Computed values

| Formula | Symmetry | System | Theory | Lattice constant a [Å] | Lattice constant c [Å] | Mean distance from the doped site to its 4 nearest neighbours [Å] | Change in volume per atom [%] |
|---|---|---|---|---|---|---|---|
| Al$_{6}$As$_{5}$Sb | P$\bar{4}$m2 | Sn$_\text{Al}$ (site 3 of 3), on 1 of 12 sublattice sites | r2SCAN | 4.102 | 17.41 | 2.747 | 2.103 |